Simulation summary

Nb₆Fe₇ intermetallic (R-3m)
functional: PBEsol+DMFT
largest lasting moment of a d shell in the paramagnet: 0.677 μB
largest instantaneous moment of a d shell: 1.919 μB
mass enhancement of the quasiparticles: 1.679

AgAlO₂ (silver aluminate) (P6₃/mmc), +1.2% equibiaxial strain in (11-20)
functional: HSE06+BSE
median energy of the optical transitions: 5.189 eV

barium iron tantalum oxide (Ba₃FeTa₂O₉) (P-3m1), -3% equibiaxial strain in (0001)
functional: DFT (PBEsol)
magnetic moment: 0.27 μB per atom

S (sulfur) (P3₂21), pressurized to 1 GPa
functional: rev-vdW-DF2
calculated smallest direct gap: 1.794 eV